orthorhombic Au3 Hf1 in Pmmn (a < c < b) was studied in r2SCAN + Boltzmann transport with electron-phonon scattering (remark: this method missed its lab check), where its phonon-limited resistivity at 295 K (along a) equals 21.7 μΩ cm, its phonon-limited resistivity at 295 K (along b) equals 14.4 μΩ cm, its phonon-limited resistivity at 295 K (along c) equals 34.3 μΩ cm, its phonon-limited resistivity at 295 K (from the conductivity's mean over directions) equals 20.8 μΩ cm and its electron mean free path at 295 K, as ρλ over the phonon-limited resistivity equals 6.82 nm. Within r2SCAN + Boltzmann transport with electron-phonon scattering, tetragonal Al2 Ru1 in I4/mmm (remark: this method missed its lab check; its Fermi surface is small, so slight doping could change this greatly; it has a gap, or nearly one, in some functional, so may be no metal) is found to have a phonon-limited resistivity at 295 K (along a) of 118 μΩ cm, a phonon-limited resistivity at 295 K (along c) of 58.0 μΩ cm, a phonon-limited resistivity at 295 K (from the conductivity's mean over directions) of 87.7 μΩ cm and an electron mean free path at 295 K, as ρλ over the phonon-limited resistivity of 43.1 nm.